First-principles data

formula & system & theory & remark & result \\
\hline
H$_2$O* on Rh(111) with C5H5 preadsorbed at 1.9 nm⁻² & 1.57 nm² cell & rev-vdW-DF2 & this method missed its lab check on clean surfaces & surface binding energy of the adsorbate, E$_b$ (negative if bound) -0.41 eV \\
HfCp(NMe2)3 adsorbed on hydroxylated monoclinic HfO2(001), with 7.6 bridging OH per nm² & coverage 0.95 per nm², intact & HSE06-D3//r²SCAN+rVV10 & not checked against measurements; partly dissociated, with a bond stretched by over 18%; at best metastable, as a reacted form is lower in r2SCAN+rVV10 & adsorption energy, negative when adsorption is favourable -1.57 eV \\
AlMe2(OiPr) adsorbed on 4H-SiC(0001), with one H on each top Si atom & coverage 1.02 per nm², intact & ωB97M-V//r²SCAN+rVV10 & not checked against measurements; counts from the monomer, though the vapour can be largely dimers & adsorption energy, negative when adsorption is favourable -0.60 eV \\
Co(CO)$_3$(NO) on the Al-precovered (14.3 atoms nm⁻²), Al/Co-terminated CoAl(110) surface & 0.91 nm² cell & rev-vdW-DF2 & this method missed its lab check on clean surfaces; the surface itself rearranges; the layer rearranges into a lower form than its reference; an adsorbed state may be short-lived & surface binding energy of the adsorbate, E$_b$ (negative if bound) -2.87 eV; change in adsorption energy relative to the clean surface (positive = weaker binding) -0.02 eV \\
MeOH adsorbed on hydroxylated monoclinic ZrO2(001), with 7.5 bridging OH per nm² & coverage 0.93 per nm², intact & ωB97M-V//r²SCAN+rVV10 & not checked against measurements & adsorption energy, negative when adsorption is favourable -1.08 eV \\
AsH$_3$ adsorbed on fluorinated bixbyite Y$_2$O$_3$(111) with 3.1 bridging F per nm² & coverage 0.52 per nm², intact & ωB97M-V//r²SCAN+rVV10 & not checked against measurements & adsorption energy, negative when adsorption is favourable -0.53 eV \\
MoCl$_5$ adsorbate on Si(111) with a complete Si–Cl termination layer & coverage 0.87 per nm², intact & rev-vdW-DF2//r²SCAN+rVV10 & not checked against measurements; the gap nearly closes, so it's sensitive to the cell and method & adsorption energy, negative when adsorption is favourable -0.33 eV \\
H$_2$ adsorbed on Si-terminated Mo$_3$Si(110) precovered with 14.8 O per nm² & 1.35 nm² cell & RPBE//rev-vdW-DF2 & the same calculation in rev-vdW-DF2 missed its lab check on clean surfaces; the surface itself rearranges; the layer rearranges into a lower form than its reference & surface binding energy of the adsorbate, E$_b$ (negative if bound) 0.01 eV \\
SiH2(NEt2)2 adsorbed on hydroxylated wurtzite ZnO(0001), with 5.6 bridging OH per nm² & coverage 0.69 per nm², intact & r²SCAN+rVV10 & not checked against measurements; the slab has an unscreened polarization field; a bond of the surface opens & adsorption energy, negative when adsorption is favourable -2.05 eV \\
SiH$_3$N(CH$_3$)$_2$ adsorbed on Si-terminated NbSi$_2$(10-12) precovered with 16.3 F per nm² & 1.53 nm² cell & r²SCAN+rVV10//rev-vdW-DF2 & the same calculation in rev-vdW-DF2 missed its lab check on clean surfaces; the surface itself rearranges; it may split as it lands; the layer has a lower arrangement that the search missed; may include a further rebuilding of the surface & surface binding energy of the adsorbate, E$_b$ (negative if bound) -0.52 eV \\
MeOH adsorbed on bare IrO2(110) & coverage 0.83 per nm², intact & rev-vdW-DF2 & the same calculation in r2SCAN+rVV10 missed its lab check; the thin slab distorts & adsorption energy, negative when adsorption is favourable -2.01 eV \\
OH on α-quartz SiO$_2$(10-10) with 7.6 vicinal OH nm⁻² & coverage 0.76 per nm², intact & HSE06-D3//r²SCAN+rVV10 & the same calculation in r2SCAN+rVV10 missed its lab check & adsorption energy, negative when adsorption is favourable -0.39 eV \\
NH2 adsorbed on GaN(0001), with three F for every four top Ga atoms & coverage 0.95 per nm², intact & r²SCAN+rVV10 & not checked against measurements; the slab has an unscreened polarization field; a bond of the surface opens & adsorption energy, negative when adsorption is favourable -2.10 eV \\
Ti(CH3)2Cp2 adsorbed on Si-terminated C54-TiSi2(111) precovered with 3.9 N(CH3)2 per nm² & 1.82 nm² cell & r²SCAN+rVV10//rev-vdW-DF2 & the same calculation in rev-vdW-DF2 missed its lab check on clean surfaces; the search may have missed a lower arrangement of the layer & surface binding energy of the adsorbate, E$_b$ (negative if bound) -0.61 eV; change in adsorption energy relative to the clean surface (positive = weaker binding) 0.09 eV \\
SiHCl$_3$/TaSi$_2$(10-12) (Si-terminated, Si precoverage 11.8 nm⁻²) & 1.53 nm² cell & optB88-vdW//rev-vdW-DF2 & the same calculation in rev-vdW-DF2 missed its lab check on clean surfaces & surface binding energy of the adsorbate, E$_b$ (negative if bound) -0.61 eV \\
Cu(dmap)2 adsorbed on Al-terminated θ-CuAl2(001) precovered with 10.9 O per nm² & 1.83 nm² cell, dmap: 1-dimethylamino-2-propoxide & optB88-vdW//rev-vdW-DF2 & the same calculation in rev-vdW-DF2 missed its lab check on clean surfaces; the surface itself rearranges; the layer rearranges into a higher form than its reference, and a lower one may exist; an adsorbed state may be short-lived; it may split as it lands; the layer has a lower arrangement that the search missed & surface binding energy of the adsorbate, E$_b$ (negative if bound) -4.43 eV \\
Si$_2$H$_6$ adsorbed on the (10-15) face of ruthenium with an existing adlayer of 1.8 acac/nm² & 1.69 nm² cell, acac: acetylacetonate & RPBE//rev-vdW-DF2 & the same calculation in rev-vdW-DF2 missed its lab check on clean surfaces; an adsorbed state may be short-lived; only a state on top of the layer, and a chemisorbed one may have been missed; it may split as it lands & surface binding energy of the adsorbate, E$_b$ (negative if bound) 0.23 eV \\
Ni(iPr-dad)2 adsorbed on Al/Ni-terminated NiAl(110) precovered with 0.6 iPr-dad per nm² & 1.64 nm² cell, iPr-dad: 1,4-diisopropyl-1,4-diazabutadiene & optB88-vdW//rev-vdW-DF2 & the same calculation in rev-vdW-DF2 missed its lab check on clean surfaces & surface binding energy of the adsorbate, E$_b$ (negative if bound) -1.54 eV; change in adsorption energy relative to the clean surface (positive = weaker binding) -0.15 eV \\
CF$_2$/F-covered AlN(0001), 3 F per 4 top Al & coverage 1.00 per nm², intact & r²SCAN+rVV10 & not checked against measurements; the slab has an unscreened polarization field; at best metastable, as a reacted form is lower in r2SCAN+rVV10; a bond of the surface opens & adsorption energy, negative when adsorption is favourable -1.78 eV \\
CO-precovered Mo(110) (10.7 CO per nm²) with adsorbed MoBr$_4$ & 1.12 nm² cell & r²SCAN+rVV10//rev-vdW-DF2 & the same calculation in rev-vdW-DF2 missed its lab check on clean surfaces; it may split as it lands; a ligand has nearly left the adsorbed molecule & surface binding energy of the adsorbate, E$_b$ (negative if bound) -1.79 eV \\
Al(C$_2$H$_5$)$_3$ adsorbed on the CH$_3$-precovered Al-terminated Al$_3$Ti(110) surface (7.1 CH$_3$/nm²) & 1.4 nm² cell & rev-vdW-DF2 & this method missed its lab check on clean surfaces; it may split as it lands; the layer has a lower arrangement that the search missed; the search may have missed a lower arrangement of the layer; the layer is metastable & surface binding energy of the adsorbate, E$_b$ (negative if bound) -0.62 eV \\
adsorbed Si$_2$H$_6$ on the Si-terminated tetragonal-phase MoSi$_2$(112) slab with a preadsorbed C$_6$H$_6$ coverage of 1.8 nm⁻² & 1.65 nm² cell & rev-vdW-DF2 & this method missed its lab check on clean surfaces & surface binding energy of the adsorbate, E$_b$ (negative if bound) -0.51 eV \\
H$_2$ on Ru/Si-terminated CsCl-type RuSi(110) precovered with 14.4 H atoms per square nanometre & 0.97 nm² cell & RPBE//rev-vdW-DF2 & the same calculation in rev-vdW-DF2 missed its lab check on clean surfaces & surface binding energy of the adsorbate, E$_b$ (negative if bound) 0.01 eV \\
PH$_3$ on hydroxylated MgO(111) with a bridging-OH density of 13.1 per nm² & coverage 1.09 per nm², intact & ωB97M-V//r²SCAN+rVV10 & not checked against measurements & adsorption energy, negative when adsorption is favourable -0.20 eV \\
WO2Cl2 adsorbed on Si-terminated tetragonal WSi2(112) precovered with 7.2 H per nm² & 1.24 nm² cell & rev-vdW-DF2 & this method missed its lab check on clean surfaces; the layer rearranges into a higher form than its reference, and a lower one may exist & surface binding energy of the adsorbate, E$_b$ (negative if bound) -2.70 eV \\
H2O adsorbed on Si-terminated MnP-type RhSi(011) (axes b < a < c) precovered with 12.6 Si per nm² & 1.58 nm² cell & RPBE//rev-vdW-DF2 & the same calculation in rev-vdW-DF2 missed its lab check on clean surfaces; the surface itself rearranges; the layer rearranges into a higher form than its reference, and a lower one may exist; the search may have missed a lower arrangement of the layer & surface binding energy of the adsorbate, E$_b$ (negative if bound) 0.04 eV; change in adsorption energy relative to the clean surface (positive = weaker binding) 0.30 eV \\
EtOH adsorbed on fluorinated rutile GeO2(110), with 5.6 terminal F and 5.6 bridging F per nm² & coverage 0.93 per nm², intact & HSE06-D3//r²SCAN+rVV10 & not checked against measurements; the gap nearly closes, so it's sensitive to the cell and method; depends on the slab's thickness & adsorption energy, negative when adsorption is favourable -0.44 eV \\
O$_2$ adsorbed on Al/Cu-terminated η2-CuAl(001) (axes b < c < a) & - & RPBE//rev-vdW-DF2 & the same calculation in rev-vdW-DF2 missed its lab check; some starts fell apart, so it may be short-lived & surface binding energy of the adsorbate, E$_b$ (negative if bound) -2.81 eV; E$_{form}$ using H$_2$O gas and H$_2$ gas as references 1.91 eV \\
Al(N(CH3)2)3 adsorbed on Al-terminated RuAl(100) precovered with 5.0 Cl per nm² & 1.61 nm² cell & r²SCAN+rVV10//rev-vdW-DF2 & the same calculation in rev-vdW-DF2 missed its lab check on clean surfaces & surface binding energy of the adsorbate, E$_b$ (negative if bound) -3.81 eV \\
Al(N(CH3)2)3 adsorbed on Al/Sc-terminated Al3Sc(111) precovered with 3.4 N(CH3)2 per nm² & 2.03 nm² cell & optB88-vdW//rev-vdW-DF2 & the same calculation in rev-vdW-DF2 missed its lab check on clean surfaces & surface binding energy of the adsorbate, E$_b$ (negative if bound) -0.81 eV \\
PH$_3$ adsorbate on Ge(111) with a complete Ge–H termination layer & coverage 0.80 per nm², intact & r²SCAN+rVV10 & not checked against measurements & adsorption energy, negative when adsorption is favourable -0.13 eV \\
Ir(Me-amd)(CO)2 adsorbed on Ir(111) precovered with 7.4 Si per nm² & 1.61 nm² cell, Me-amd: N,N'-dimethylacetamidinate & rev-vdW-DF2 & this method missed its lab check on clean surfaces; the surface itself rearranges & surface binding energy of the adsorbate, E$_b$ (negative if bound) -3.02 eV \\